Calculated properties

Ru5 Sc2 Si2 Zr1 [P4/mbm] was studied in r2SCAN, where its density of states at the Fermi level equals 0.65 per eV per atom.
Within r2SCAN, Ba1 Ce2 Fe1 S5 [I4/mcm] is found to have a valence band edge splitting ΔEv between spin channels of 0.11 eV and a fully spin-polarised energy range at the bottom of the conduction band of 0.19 eV.
Au5 Ga1 Sn4 [P1] was studied in r2SCAN, where its enthalpy of formation equals -0.09 eV/atom.
Within r2SCAN, Ga1 Ru6 Ti5 [Immm] is found to have an absorption cross section per unit volume of a small sphere in water from 400 to 700 nm of 6.5 μm²/μm³ and an absorption cross section per unit volume of a small sphere in water from 700 to 1350 nm of 1.8 μm²/μm³.